First-principles data

As measured, TeO2 (amorphous) has an optical gap of 3.79 eV (bulk glass).
Q: What does HSE06+D3 give for TeO$_2$ (tellurium dioxide) in Pca2$_1$?
A: The calculated band gap is 3.3 eV.

Task: estimate the DFT (r2SCAN) result for Ni$_3$CoSi$_8$ in Pm-3m.
Answer: calculated band gap 0.0 eV

Q: What does hybrid DFT (HSE06) give for AgAuGa2Te4 in I-4?
A: The calculated band gap is 0.7 eV.

Q: What does r2SCAN+rVV10 give for SnBeCu$_2$Te$_4$ in I-4?
A: The calculated band gap is 0.3 eV.

Task: estimate the PBE0 result for yttrium hafnate pyrochlore.
Answer: calculated band gap 5.5 eV

Task: estimate the HSEsol result for Mg$_5$Ca$_3$LiP$_5$S in P3m1.
Answer: calculated band gap 0.9 eV

Task: estimate the r2SCAN+rVV10 result for CdCa$_2$Sb$_2$ in Cmc2$_1$.
Answer: calculated band gap 0.6 eV

Q: What does r2SCAN+rVV10 give for Zn$_2$LuLiTe$_4$ in R3m?
A: The calculated band gap is 1.0 eV.

Task: estimate the DD-r2SCANH with spin-orbit coupling result for ZnAlON in Pca21.
Answer: calculated band gap 4.6 eV

Measurements on HfSe2 (P-3m1) find a band gap of 1.13 eV.
Q: What does r2SCAN+rVV10 give for 1T-hafnium diselenide?
A: The calculated band gap is 0.8 eV.

Q: What does hybrid DFT (HSE06) give for RhCsTe$_2$ in P6$_3$/mmc?
A: The calculated band gap is 1.1 eV.

Task: estimate the hybrid DFT (HSE06) result for α-krypton difluoride in I4/mmm.
Answer: calculated band gap 4.9 eV

Task: estimate the hybrid DFT (HSE06) result for KP3 in P1.
Answer: calculated band gap 2.5 eV

Q: What does DFT (r2SCAN) give for ScAl2B6 in P6/mmm?
A: The calculated band gap is 0.0 eV.

Task: estimate the DD-r2SCANH with spin-orbit coupling result for (C$_2$H$_6$)(CH$_4$)(HCl)$_2$(PBrF$_2$) in P1.
Answer: calculated band gap 8.8 eV

Q: What does hybrid DFT (HSE06) give for MoNb$_2$O$_8$ in P2$_1$?
A: The calculated band gap is 3.8 eV.